alpha-cristobalite SiO2 (101) surface carrying 4.9 × 10¹⁴ single silanols/cm², band of the Hf-O stretch of OH bonded to Hf (mixed with the bend of OH bonded to Hf; one mode per cell) at the reacting site before the step O-HfCl(OH)2* + H2O → O-Hf(OH)3* + HCl (earlier: HfCl4 binds at O-H and loses Cl as HCl, then H2O replaces the grafted group's Cl with OH, releasing HCl (twice)), in-plane cell area of 1.6 nm² / rev-vdW-DF2 / mean length of the bonds involved in the stretch 1.982 Å
reaction Mo((CH3)3CN)2Cl2(g) + SiH4(g) → Mo(s) + 2 CH3C(CH2)CH3(g) + SiCl2(g) + 3 H2(g) + N2(g) / ωB97M-V with measured sublimation enthalpies (remark: this method missed its lab check) / heat of reaction at 298 K (ΔH) 0.65 eV
H loss from SiH3Cl* to give SiH2Cl* and H* on the Si-terminated (112) facet of tetragonal-phase MoSi2 already carrying 6.5 Br adatoms per nm², in-plane cell area 1.24 nm² / harmonic transition-state theory on RPBE//rev-vdW-DF2 (remark: the layer has a lower arrangement that the search missed; the barrier may be too high, as the path starts above the reactants' lowest state; the surface itself rearranges; the layer rearranges into a higher form than its reference, and a lower one may exist) / log10 of the reactive sticking probability at 300 °C, assuming no blocking by the layer -21.5
2H-WS2, Nb incorporated on the W sublattice adjacent to a S vacancy defect (NbW–VS), 2H polytype, at the measured lattice, charge -1, atom: S with 2 W at 2.37 Å and 1 Nb at 2.42 Å, 2.4 Å from the defect / r2SCAN / net Bader charge on S in the ground state -0.75 e / defect-induced change in the Bader charge on sulfur -0.07 e
reaction Cu(dmap)2* + H* → Cu(dmap)* + Hdmap* on Al-terminated θ-CuAl2(001) precovered with 16.4 H per nm², 1.83 nm² cell, Hdmap: 1-dimethylamino-2-propanol, dmap: 1-dimethylamino-2-propoxide / optB88-vdW//rev-vdW-DF2 (remark: the same calculation in rev-vdW-DF2 missed its lab check on clean surfaces' barriers; the surface itself rearranges; a bond is so stretched that an adsorbate may be little more than its pieces; the layer rearranges into a higher form than its reference, and a lower one may exist; an adsorbed state may be short-lived; it may split as it lands; the barrier may be far too high, as the path may not begin at the reactant's lowest pose; may include a further rebuilding of the surface) / activation energy E_a (reference: reactants adsorbed separately) 3.55 eV
Ge(100)-(2×1) with one SH and one H coadsorbed on each dimer in a non-alternating arrangement along the row, Hf atom (in Cl3Hf; bonded to 3 Cl, and to 2 S of the surface) of the adsorbed product of the step S-H* + HfCl4 → S-HfCl3* + HCl, adsorbed at an areal density of 0.78/nm² / r2SCAN on r2SCAN+rVV10 geometries (remark: the product may have lower forms; less sure, as electrons probably drifted into a level that the hole pulls down) / Bader charge on core-ionised Hf, counting the hole's positive charge 2.16 e / adsorbate Bader electron gain in the core-hole state (overstates charge transfer) 0.60
gaseous Zn(OH)(hfac), name: (hexafluoroacetylacetonato)(hydroxo)zinc / binary-encounter-Bethe (BEB) theory on G0W0 levels//ωB97X-D3(BJ) (remark: this method missed its lab check) / maximum total electron ionization cross section σ_max 21.9 Å²
amorphous indium-gallium oxide (1:1 In:Ga), H atom (neighbours Ga at 1.67 Å (which has 3 O), In at 1.84 Å (4 O); nearest O at 2.38 and 2.45 Å) at interstitial H (charge -1; as H on metal; nearest metals Ga at 1.7 Å, In at 1.8 Å, Ga at 2.7 Å, In at 3.1 Å and Ga at 3.3 Å) / HSE06 on r2SCAN geometries (remark: such values missed their lab check, which had only other elements; a learned potential made the glass; usually not the lowest form at this charge; includes a lasting rearrangement of the glass) / ²H quadrupole coupling constant C_Q 0.092 MHz / η_Q 0.18
HfAl2O5, amorphous phase / r2SCAN on r2SCAN+rVV10 cells (remark: a learned potential made the glass) / static dielectric constant 13.56 / electronic dielectric constant 3.38
am-HfO2 with a surface OH concentration of 6.7 per nm², Cl atom (bonded to Si, and to Hf of the surface) of intact adsorbed Si2Cl6, adsorbed at an areal density of 0.84/nm² / PBEsol ΔSCF on r2SCAN+rVV10 geometries (remark: not checked against measurements; one small patch, and a learned potential made the glass; at best metastable, as a reacted form is lower) / Cl 2p3/2 core-electron binding energy shift (ΔCEBE) relative to Cl bound to Si in an isolated Si2Cl6 molecule -3.55 eV
bare w-ZnO(10-10), ordered monolayer of the carboxylic acid C13H10O2 (R-COOH → RCOO* + H*, R = biphenyl-4-yl, H* on a surface anion) / optB88-vdW on rev-vdW-DF2 geometries (remark: this kind of calculation missed its lab check) / SAM packing density with the lowest energy per adsorbate (2.39 vs 2.98 vs 3.98) 2.98 molecules/nm²
gaseous W(CO)5(NCMe), name: (acetonitrile)pentacarbonyltungsten / B2GP-PLYP-D3(BJ)//ωB97X-D3(BJ) (remark: not checked against measurements; the ion may have a lower form) / adiabatic EA with the anion optimized to a complex of weakly interacting fragments 0.90 eV
non-crystalline In–Ga–Zn oxide with [In]:[Ga]:[Zn] = 10:1:1, nearest metal to an H on metal at an O vacancy holding one H (charge +1) / r2SCAN ΔSCF (remark: not checked against measurements; a learned potential made the glass) / site-to-site variation (1σ) in the In 3d core-level shift across the 15 sites where the atom in question is In 0.17 eV
otherwise clean GaAs(001)-c(4×4)α, reaction C2H5* + H* → C2H6(g) (recombinative desorption) at the two atoms of one dimer (Ga-C2H5 and As-H), central dimer of the block, 1.28 nm² surface cell / r2SCAN+rVV10 (remark: not checked against measurements; the surface rearranged as it relaxed) / net reaction energy to the desorbed, separated products -0.17 eV / energy change of reaction up to the adsorbed products -0.45 eV / ΔE_des of the gaseous product 0.27 eV
magnesium-doped wurtzite ZnS (25% of cation sites), stress-free, Zn36Mg12S48 SQS supercell, one configuration / r2SCAN+rVV10 (remark: not checked against measurements) / static dielectric constant in the c-plane, strain-clamped 7.68 / ε_33^S (static) 8.15 / ε_∞ perpendicular to c 4.94 / optical dielectric constant along the c-axis 5.04
ScAl [Pm-3m], interstitial B, under 1 bar each of B2H6 and H2, if no compound forms / PBEsol on rescaled r2SCAN geometries (remark: not checked against measurements) / log10 of the boron solubility (atoms per host atom) at 100 °C -7.8 / log10 of the boron solubility (atoms per host atom) at 400 °C -2.0
the reaction PtCl2(CO)2* → PtCl(CO)2* + Cl* on Si-terminated PtSi(011) (axes b < a < c) precovered with 15.8 Si per nm², 1.58 nm² cell / harmonic transition-state theory on optB88-vdW//rev-vdW-DF2 (remark: the same calculation in rev-vdW-DF2 missed its lab check on clean surfaces' barriers; the surface itself rearranges; an adsorbed state may be short-lived; the barrier may be too high, as the path starts above the reactants' lowest state; the saddle has no imaginary mode on a rigid slab; the search may have missed a lower arrangement of the layer; the saddle is mainly another motion than the bond's breaking; may be too fast, as any rise to the separated fragments isn't counted) / lg(k_fwd/s⁻¹) at 200 °C 9.9 / lg(k_fwd/s⁻¹) at 300 °C 10.5 / lg(k_fwd/s⁻¹) at 400 °C 11.0
intermediate of water-mediated Ge-Si bond cleavage in GeF3-SiH3 (SiGe cluster model) in aqueous solution, 3 further explicit waters, in pure water, associative path; at this point: adduct / B3LYP-D4/C-PCM / internuclear separation R(Ge–O) of the new bond 1.826 Å / entering group–reaction centre–leaving group bond angle 129 °
an N vacancy with added H near the interface of Si3N4 on Si(001), 0.3 Å into the amorphous Si3N4 from interface 1 / HSE06 (remark: one site in one model; shallow levels aren't counted; the passivant doesn't stay bonded at the defect; the defect moves or rebonds away from this site; includes a wider rearrangement of the stack; its depth differs with its charge) / charge state of lowest formation energy with E_F at the silicon valence band edge 2 e / charge state of lowest formation energy at the Si conduction band minimum 0.00 e
near-interfacial In DB backed by one O and two As in the Al2O3/InAs(001) heterostructure (In-terminated substrate), 0.5 Å into the InAs from interface 2, the lower cation-terminated (001) face of InAs against Al2O3, Fermi level at the VBM of InAs, against H2 molecules / HISS (remark: one site in one model; not checked against measurements) / ΔE_f (q = 0) from the H-terminated site 0.37 eV
InP(110) (clean surface), surface In atom (bonded to 3 P, and to N of the adsorbate; 0.4 Å below the adsorbate-free surface's top heavy atom) beside intact adsorbed pyridine, adsorbed at an areal density of 0.68/nm² / r2SCAN on r2SCAN+rVV10 geometries / net Bader charge of the indium atom in the ground state 1.00 e / Bader charge on core-ionised In, counting the hole's positive charge 1.17 e
quartz-type GeO2, F incorporated on the O sublattice adjacent to Hf incorporated on the Ge sublattice (FO–HfGe), defect charge of +1 / r2SCAN (remark: such values missed their lab check) / ΔE_B(O 1s) w.r.t. perfect bulk (initial-state approx., 1 atom, 3.6 Å from defect center) 1.72 eV / ΔE_B(O 1s) w.r.t. perfect bulk (initial-state approx., 1 atom, 3.8 Å from defect center) 1.58 eV / initial-state O 1s BE shift vs. pristine bulk (one atom at 4.1 Å from the defect center, lower-valued of 2 distinct environments there) 0.47 eV / initial-state O 1s core-level shift (CLS, binding-energy scale) from pristine bulk for one atom in the shell 4.1 Å from the defect center, higher in value of the shell's 2 site classes 0.68 eV / ΔE_B(O 1s) w.r.t. perfect bulk (initial-state approx., 1 atom, 4.2 Å from defect center) 0.37 eV / ΔE_B(O 1s) w.r.t. perfect bulk (initial-state approx., 1 atom, 4.3 Å from defect center) 0.46 eV
Si2Cl6 decomposition (Si2Cl6* → 2 SiCl3*) on Si-terminated CoSi2(111) predosed with 3.6 CO per nm², in-plane cell area 1.12 nm² / r2SCAN+rVV10//rev-vdW-DF2 (remark: the same calculation in rev-vdW-DF2 missed its lab check on clean surfaces' barriers; only an estimate, as no saddle converged; the clean surface's value is doubtful) / coverage-induced shift of the transition-state energy from its clean-surface value, both relative to the gas phase -0.54 eV
NH3* + Cl* → NH2* + HCl* over Ru(0001) at an Cl precoverage of 5.9 per nm², in-plane cell area 1.02 nm² / harmonic transition-state theory on RPBE//rev-vdW-DF2 / log10(k_f/s⁻¹) at 200 °C, per site at unit coverages -9.2 / log10(k_f/s⁻¹) at 300 °C, per site at unit coverages -5.5 / log10(k_f/s⁻¹) at 400 °C, per site at unit coverages -2.8 / log10 of the reverse rate constant in s⁻¹ at 300 °C, per site at unit coverages 7.0
amorphous InGaZnO4, O atom (bonded to 1 In, 1 Ga and 2 Zn; 3.34 Å from the defect) at interstitial H (charge +1; as a hydroxyl; nearest metals In at 2.5 Å, Zn at 2.5 Å, Zn at 2.5 Å, Ga at 2.8 Å and Zn at 3.1 Å) / r2SCAN (remark: such values missed their lab check; a learned potential made the glass) / ¹⁷O quadrupolar coupling constant C_Q 2.80 MHz / η_Q 0.82
the aqueous cleavage of the Si-H bond of Si(OH)3-H by water (helped by NH3), 3 further explicit waters, etchant at 1 mol/L, an alternative to the lowest path found, associative path / r2SCAN-D4/SMD//B3LYP-D4 (remark: this method missed its lab check) / Gibbs energy of activation at 25 °C taken as the largest increase from the reactants or any preceding minimum 59.4 kJ mol⁻¹
pre-reaction complex of the gas-phase protolysis MoCl4 + PH3 → Mo(PH2)Cl3 + HCl, triplet spin state / ωB97X-D3(BJ) / separation of the hydrogen and chlorine atoms between which the reaction forms a bond 3.44 Å / H-Cl MBO (bond formed on reaction) 0.00
Al(100) surface carrying 3.1 adsorbed bromine atoms per nm², with no termination before adsorption, surface area of 1.27 nm² per cell / r2SCAN+rVV10 (remark: a rebuilt layer, which a real surface needn't reach) / mean Bader charge before modification of surface Al bonded to 1 Br of the added atoms 0.00 e / post-modification mean Bader charge of surface Al bound to 1 added Br 0.29 e / d_bb(Al–Al), mean over intact back bonds, before modification, surface Al bonded to 1 added Br 2.841 Å / average length of the unbroken Al–Al back bonds after surface modification, for surface Al atoms with 1 added Br attached 2.810 Å
non-crystalline In–Ga–Zn oxide with [In]:[Ga]:[Zn] = 1:4:1, O atom (neighbours Ga at 1.86 Å (which has 4 O), Ga at 1.89 Å (3 O), Zn at 1.98 Å (4 O); 3.09 Å from the defect) at an O vacancy holding one H (charge 0; as H on metal; the missing O was bonded to 3 Ga; nearest metals Ga at 1.8 Å, Ga at 2.1 Å, Ga at 2.3 Å, Zn at 2.8 Å and Ga at 3.1 Å) / r2SCAN (remark: a learned potential made the glass; this form is never the stable one in HSE06) / s-orbital spin population in the atom's PAW sphere 0.010 electrons / p component of the local spin magnetization in the PAW sphere 0.045 electrons
surface reaction CH3NH2_ads → CH3_ads + NH2_ads on Ni2Al3(10-11), Al termination / rev-vdW-DF2 (remark: this method missed its lab check) / forward activation barrier from the adsorbed reactant 1.70 eV / transition-state energy relative to the gas-phase reactant 0.39 eV
single Hf atom on S-deficient freestanding monolayer 1T-TiS2, one S atom removed from the top surface, adsorbed from above, 47-atom sheet supercell / r2SCAN+rVV10 / work function of the atom-bearing side 4.94 eV
gas-phase dissociative electron attachment e⁻ + VCpF → VCp + F⁻ / ωB97M-V//ωB97X-D3(BJ) (remark: not checked against measurements) / E_th (thermochemical, 0 K) 3.36 eV